We ran PET-OMat-S (machine-learned potential) on hexagonal Ag5Eu in P6/mmm ((0001) plane strained biaxially by +0.5%) and found that its energy relative to the unstrained cell is 0.309 meV/atom and its mean in-plane stress, positive in tension is 0.448 GPa. When cubic SrTiO3 in Pm-3m (+0.8% uniaxial strain along [111]) is calculated with PBE, the energy relative to the unstrained cell is 0.613 meV/atom and the uniaxial stress, positive in tension is 2.158 GPa. When a sheet of ZrPtS4 (+0.8% uniaxial strain along a shortest lattice vector) is calculated with PBE, the lattice constant a is 3.661 Å, the lattice constant b is 5.945 Å, the mean distance to the nearest neighbour is 2.461 Å, the height between the outermost atoms is 2.971 Å, the shortest distance from Zr to its first shell of neighbours is 2.573 Å and the longest distance from Zr to its first shell of neighbours is 2.577 Å. When monoclinic Ir3PdGeSi3 in Pm is calculated with SevenNet-l3i5 (machine-learned potential), the volume is 15 Å³/atom.